With r²SCAN+rVV10, we obtain for Ca3Ir in Cmcm an incompressibility of 31 GPa.